DFT results

Formula; Case; Method; Remark; Result
interstitial H near the interface of HfO2/SiO2 on Si(110); 1.2 Å into the Si from interface 1, the upper (110) face of Si against SiO2, bonded to 1 O at charge +1, bonded to 1 Si at charge -1; r2SCAN meta-GGA; "one site in one model; a metastable level in HSE06; its depth differs with its charge; the same calculation in HSE06 missed its lab check"; "thermodynamic transition level ε(+1/0) relative to the Si valence band maximum 0.61 eV; thermodynamic transition level ε(0/-1) relative to the Si valence band maximum 0.74 eV"
interstitial H near the interface of SiO2 on Si(001) (model 2); 1.1 Å into the Si from interface 1, bonded to 2 Si at charge +1, bonded to 1 Si at charge -1; HSE06 hybrid DFT; "one site in one model; a metastable level; includes a wider rearrangement of the stack; its depth differs with its charge; this method missed its lab check"; "thermodynamic transition level ε(0/-1) relative to the Si valence band maximum 0.68 eV; distance of the (0/-1) trap level below EC of Si 0.45 eV; (0/-1) charge transition level above the a-SiO2 VBM 4.44 eV; Ec − E(0/-1), amorphous SiO2 3.03 eV"